Simulation summary

When the tetragonal F1 H2 K2 Rb1 (110) surface (space group I4/mmm, #139) (t_film = 8.4 Å) is calculated with DFT-PBEsol, the specific surface energy is 0.15 J m⁻².
We ran hybrid DFT (HSE06) on the (001) surface of Ag4Cu5 (space group P-1) (11.6 Å film) (remark: doubtful: it includes the strain energy of another functional's geometry) and found that its specific surface energy is 0.96 J m⁻².